Calculations on BaIr$_{2}$In$_{9}$ in P6/mmm with HSE06 yield a DOS within ~0.4 eV of E$_{F}$ of 0.163 states/eV per atom.
Calculations on SrIr$_{2}$In$_{9}$ in P6/mmm (-1.2% biaxial strain in the (11-20) plane) with LDA yield a DOS within ~0.4 eV of E$_{F}$ of 0.324 states/eV per atom.
Calculations on Ag3Au3O4 in R-3m (+3.6% uniaxial strain along [0001], other dimensions held) with MACE-MPA-0 (machine-learned potential) yield an elastic strain energy of 3.727 meV per atom and a uniaxial stress σ (positive in tension) of 1.795 GPa.
With HSE06, we obtain for Cs2ThCl6 in Fm-3m a computed bandgap energy of 6.62 eV.